First-principles data

Within GGA-PBEsol, ScInAl2O6 (space group P-3m1) is found to have a lattice constant a of 3.240 Å, a lattice constant c of 11.70 Å, a density of 4.836 g/cm³, a mean distance to the nearest neighbour of 1.925 Å, a shortest distance from In to its first shell of neighbours of 2.171 Å and a longest distance from In to its first shell of neighbours of 2.171 Å.
Within PET-MAD-S 1.6 (machine-learned potential), Hf2Nb2VC5 (space group R3m) (under 3 GPa) is found to have a volume of 11.1 Å³ per atom.
TiTaCo6 (space group P4/mmm) (+1.5% biaxial strain in the (100) plane) was studied in DFT-LDA, where its density of states within about 0.2 eV of the Fermi level equals 1.333 states/eV per atom and its largest spin moment on one atom equals 0.021 μB.
RuTiAl2 (space group Fm-3m) was studied in MACE-MPA-0 (machine-learned potential), where its formation energy equals -0.47 eV per atom.